Within ωB97X-D3(BJ), gaseous SeHF (name: fluorohydridoselenium) is found to have a Se–H distance of 1.469 Å, a Se–F distance of 1.756 Å and a F-Se-H bond angle of 94 °.

Si(nPr)Cl3 adsorbed on amorphous Si3N4 with 4.3 NH2 and 4.3 NH per nm² (coverage 0.86 per nm², intact) was studied in r2SCAN+rVV10 (remark: not checked against measurements; one small patch, and a learned potential made the glass; the surface is metastable, as it has a lower form), where its binding energy to the surface (negative if bound) equals -0.67 eV.

the gas-phase reaction SiCl3(NHiPr) → SiHCl3 + HN=CMe2 was studied in transition-state theory on ωB97M-V//PBE0-D3(BJ) (remark: not checked against measurements), where its log10[k∞(200 °C)/s⁻¹] equals -18.3, its log10[k∞(300 °C)/s⁻¹] equals -12.8 and its log10[k∞(400 °C)/s⁻¹] equals -9.0.

Within optB88-vdW//rev-vdW-DF2, surface decomposition of Al(CH<sub>3</sub>)BrCl* to Al(CH<sub>3</sub>)Br* + Cl* on the Al termination of Al<sub>3</sub>Ta(110) (remark: the same calculation in rev-vdW-DF2 missed its lab check; no saddle was found on the path; the top lies below the separated reactants or products) is found to have an activation energy along the proposed path, from the adsorbed reactant of 0.38 eV and a maximum energy along the proposed reaction path, relative to the gas-phase reactant of -1.66 eV.

the aqueous-phase scission of the Si-O linkage by HF in the Si(CH<sub>3</sub>)<sub>2</sub>(OH)-OH cluster representing a low-κ SiCOH dielectric (with 3 extra explicit water molecules and 1 M etchant, via a direct route with no adduct, other than the lowest route identified) was studied in r2SCAN-D4/SMD//B3LYP-D4 (remark: this method missed its lab check), where its largest free energy barrier at 25 °C measured from the reactants or any preceding minimum equals 90.7 kJ/mol.

Within HSE06+rVV10 on r2SCAN+rVV10 geometries, one chromium atom on free-standing monolayer 1H-WS<sub>2</sub> with a vacancy of one tungsten and all its six sulfur neighbours (as-landed position, N<sub>sheet</sub> = 74 with PBC) is found to have a HOMO energy referenced to vacuum at the atom-bearing face of -5.90 eV and a LUMO energy relative to the vacuum level on the atom's side of -5.24 eV.

a bilayer of WSSe (Se-W-S from the bottom) on WSSe (S-W-Se from the bottom) in AbA BaB stacking (registry given bottom first, anions in caps) was studied in rev-vdW-DF2 (remark: not checked against measurements), where its E<sub>VBM</sub> − E<sub>vac</sub> (top side) equals -5.883 eV and its conduction band edge E<sub>c</sub> relative to the vacuum level on the upper side equals -4.494 eV.

Within r2SCAN+rVV10, the reaction OH* + EtSH → SEt* + H2O (EtSH = ethanethiol) on methylated a-SiO<sub>2</sub> representing SiOCH, with surface densities of 2.8 nm⁻² for Si-CH<sub>3</sub> and 1.4 nm⁻² for OH (1.45 nm² supercell) (remark: one patch of a glass that a learned potential made; the slab may have a lower form) is found to have a H–O separation at the saddle point for the bond that forms of 1.11 Å, a Si–S separation at the saddle point for the bond that forms of 2.40 Å, a S–H separation at the saddle point for the bond that breaks of 1.77 Å, a Si–O separation at the saddle point for the bond that breaks of 1.80 Å, a lower bound for the imaginary normal-mode frequency of the first-order saddle point of 567 cm-1 and a zero-point correction to the activation energy measured from the separated reactants of 0.00 eV.

Within B2GP-PLYP-D3(BJ)//ωB97X-D3(BJ), the gas-phase dissociative ionization e⁻ + SiH(NsBu2) → SiH + NsBu2⁺ (rearranged) + 2 e⁻ (remark: not checked against measurements) is found to have a thermodynamic energy threshold E<sub>thr</sub> at 0 K of 8.48 eV.

Within HSE06 on r2SCAN geometries, the Ru interstitial defect in hydrogenated amorphous silicon nitride with excess Si (SiN:H, 13 at.% H) (defect charge +1, E<sub>F</sub> at mid-gap, mean over cells (lowest-energy site in each)) (remark: not checked against measurements; the glass is a bond-switching model) is found to have a solution energy (atomic Ru reference) of -4.10 eV.

the gas-phase dissociative ionization e⁻ + GeMe3(OAc) → GeMe3 + OAc⁺ (rearranged) + 2 e⁻ was studied in PBE0-D3(BJ)//ωB97X-D3(BJ) (remark: not checked against measurements), where its thermodynamic energy threshold E<sub>thr</sub> at 0 K equals 12.09 eV.

Cd incorporated on the Si sublattice in zinc-blende SiC (defect charge +1, spin magnetic moment 3 μ<sub>B</sub>) was studied in PBEsol (partly with r2SCAN force constants) + T-matrix (remark: not checked against measurements; the defect's scattering is probably a little low; a weak resonance can come from the cell's size; leaves out scattering by the defect's spin or reorientation; from a small supercell, whose images affect the defect strongly; sensitive to a small gap between the defect's levels), where its frequency of resonant phonon scattering equals 3.7 THz.